Formula, Symmetry, Case, Theory, Remark, E_f [eV per atom]
monoclinic C5H8NO3PSe, P21/c, -, rVV10, -, -0.6
rhombohedral ordered Zn0.6Hg0.4Se0.2Te0.8, R3m, -, r2SCAN meta-GGA, -, -0.4
stannite Cu2ZnGeS4, I-42m, -, DFT (PBEsol), -, -0.5
orthorhombic FeAu3F7, Cmmm, -, DFT (PBEsol), -, -1.0
triclinic CsSiS3, P-1, -, HSE06 hybrid DFT, doubtful: it includes the strain energy of another functional's geometry, -0.9
tetragonal Y3Cu2Au, P4/mmm, -, PET-OMat-S (machine-learned potential), -, -0.5
orthorhombic Ag7Cu, Fmmm, -, TM, -, 0.0
orthorhombic Ti3C2N, Immm, -, LAK, doubtful: it includes the strain energy of another functional's geometry, -1.3
rhombohedral SbInF6, R-3, -, RPA@r²SCAN, -, -2.4
orthorhombic HfRuGe, Ima2, -, HSE06 hybrid DFT, doubtful: it includes the strain energy of another functional's geometry, -0.9
trigonal NbMoSiC3, P3m1, "P3m1 chemical order, 21% hetero-pairs", PET-OMat-S (machine-learned potential), -, 0.2
orthorhombic Cs2TlPO4, Imm2, -, WC, -, -1.9
monoclinic Sn2GeCdSe4, Pm, -, r²SCAN+rVV10, -, -0.4
trigonal PbMgZn2Te4, P3m1, -, r2SCAN meta-GGA, -, -0.6
orthorhombic BaSr2Cu4, Immm, -, DFT-LDA, doubtful: it includes the strain energy of another functional's geometry, 0.1
trigonal HgInTeI, P3m1, -, DFT-LDA, -, -0.4